Formula & Space group & System & Functional & Remark & Result \\
\hline
TiWO$_5$ & Pmn2$_1$ & - & DFT (LDA) & doubtful: it includes the strain energy of another functional's geometry & formation energy per atom -2.8 eV/atom \\
PtSeTe & P3m1 & Br substituting for Se, 1 in 9 & DFT-PBEsol & - & ΔE$_{sub}$ 0.4 eV \\
chalcopyrite AgGaTe$_2$ & - & Sn on the Ga site, 1/8 substitution & DFT-r2SCAN & - & length of lattice vector a 6.422 Å; lattice parameter c 12.20 Å; average nearest-neighbor distance at the 4-coordinate dopant site 2.899 Å; ΔV$_{atom}$/V$_{atom}$ 2.292 % \\
ordered Sc$_{0.625}$Al$_{0.375}$N & P-6m2 & neutral vacancy on the N sublattice (site 4 of 5), 48-atom cell, chemical potentials of the pure elements & DFT-r2SCAN & - & formation energy 4.0 eV \\
Sn2GeSSe5 & Cm & sheet, 1 layer & DFT (LDA) & doubtful & CBM depth below vacuum 5.8 eV \\
Al$_3$As$_2$Bi(100) & I-4m2 & thickness t = 6.2 Å & DFT-PBEsol & - & surface energy σ 0.7 J m-2 \\
ordered Hg$_{0.4}$Zn$_{0.6}$S & Cm & P on the S site (site 2 of 5), 1/15 substitution & DFT-PBEsol & doubtful: it relaxed to a cell whose proportions differ from the given one's by over 8% & ΔE$_{sub}$ 2.2 eV \\
YCo$_2$B$_2$ & I4/mmm & Mn on the Co site, 1/10 substitution & DFT-PBE & - & near-Fermi-level density of states (DOS, window half-width ≈ 0.4 eV) 0.444 states/eV per atom \\
TiSn2Se6 & P-3m1 & neutral Se vacancy (site 1 of 3), 36-atom cell, from the pure elements & PBE+D3(BJ) & doubtful: the cells may differ in a second way, such as a distortion that only some of them made, so their differences needn't come from the stated change & formation energy 1.3 eV \\
ordered Hf$_{0.75}$Zr$_{0.25}$S$_2$ & P-3m1 & 2D sheet, layer number N = 1 & PBE+D3(BJ) & - & cleaving energy 0.4 J m-2 \\
Ti$_4$C$_3$N & R-3m & - & DFT-PBEsol & - & length of lattice vector a 3.021 Å; lattice parameter c 29.58 Å \\
LuH$_3$O$_3$ & P6$_3$ & Sr on the Lu site, 1/4 substitution & DFT-r2SCAN & - & calculated maximum gap around the Fermi energy 4.468 eV; calculated HOMO-LUMO energy gap ΔE$_{HL}$ 0.000 eV \\